DFT (PBEsol) gives orthorhombic NbW$_3$ (Cmmm, #65) (+1.5% biaxial strain in the (001) plane) a volume of 16.3 Å³ per atom.